Simulation summary

cleavage of the Si(SH)3–SH bond in gas-phase Si(SH)4 by r²SCAN-D4//ωB97X-D3(BJ) (remark: not checked against measurements) => energy required to break the bond at T = 0 K 3.50 eV
gas-phase dissociation GaH2(NMe3) → GaH2 + NMe3 by B2GP-PLYP-D3(BJ)//ωB97X-D3(BJ) (remark: not checked against measurements) => energy required to break the bond at T = 0 K 0.98 eV
the gas-phase dissociation Hf(SiH3)4 → Hf(SiH3)3 + SiH3 by ωB97M-V//ωB97X-D3(BJ) (remark: not checked against measurements) => energy required to break the bond at T = 0 K 2.61 eV
gas-phase dissociation W(CO)5(CNMe) → W(CO)4(CNMe) + CO, CNMe: methyl isocyanide by r²SCAN-D4//ωB97X-D3(BJ) (remark: not checked against measurements) => energy required to break the bond at T = 0 K 2.06 eV
gas-phase dissociation SnMe3F → SnMe3 + F by r²SCAN-D4//ωB97X-D3(BJ) (remark: not checked against measurements) => energy required to break the bond at T = 0 K 5.28 eV
gas-phase dissociation dmbd → CH3C(CH2)C(CH)CH3 + H, parent molecule: 2,3-dimethyl-1,3-butadiene by ωB97M-V//ωB97X-D3(BJ) (remark: not checked against measurements) => energy required to break the bond at T = 0 K 4.77 eV
gas-phase dissociation SiMe2(NMe2) → SiMe(NMe2) + CH3 by PBE0-D3(BJ)//ωB97X-D3(BJ) (remark: not checked against measurements) => energy required to break the bond at T = 0 K 2.16 eV
gas-phase dissociation RuCp(SiH3)(CO)2 → RuCp(SiH3)(CO) + CO by r²SCAN-D4//ωB97X-D3(BJ) (remark: not checked against measurements) => energy required to break the bond at T = 0 K 2.17 eV
gas-phase dissociation InMe3(OH2) → InMe2(OH2) + CH3 by ωB97M-V//ωB97X-D3(BJ) (remark: not checked against measurements) => energy required to break the bond at T = 0 K 2.83 eV
the gas-phase dissociation Mo(O2CH)2 → Mo(O2CH) + O2CH by CCSD(T)//ωB97X-D3(BJ) (remark: not checked against measurements) => energy required to break the bond at T = 0 K 5.68 eV
removal of one bromine atom from an isolated FeBr2(CO)2 molecule to leave FeBr(CO)2 by r²SCAN-D4//ωB97X-D3(BJ) (remark: not checked against measurements; a ground state's spin is unsure) => energy required to break the bond at T = 0 K 2.57 eV
gas-phase dissociation SbEtCl2 → SbEtCl + Cl by r²SCAN-D4//ωB97X-D3(BJ) (remark: not checked against measurements) => energy required to break the bond at T = 0 K 3.48 eV
cleavage of the HfO(OH)–OH bond in gas-phase HfO(OH)2 by PBE0-D3(BJ)//ωB97X-D3(BJ) (remark: not checked against measurements) => energy required to break the bond at T = 0 K 4.96 eV
the gas-phase dissociation ZnCpEt → ZnEt + Cp by r²SCAN-D4//ωB97X-D3(BJ) (remark: not checked against measurements) => energy required to break the bond at T = 0 K 2.88 eV
the gas-phase dissociation GeMe3(SMe) → GeMe3 + SMe by B2GP-PLYP-D3(BJ)//ωB97X-D3(BJ) (remark: not checked against measurements) => energy required to break the bond at T = 0 K 3.39 eV
gas-phase dissociation CH2=CMeCOOMe → CH3C(CH2)CO + OCH3, parent molecule: methyl methacrylate by r²SCAN-D4//ωB97X-D3(BJ) (remark: not checked against measurements) => energy required to break the bond at T = 0 K 3.95 eV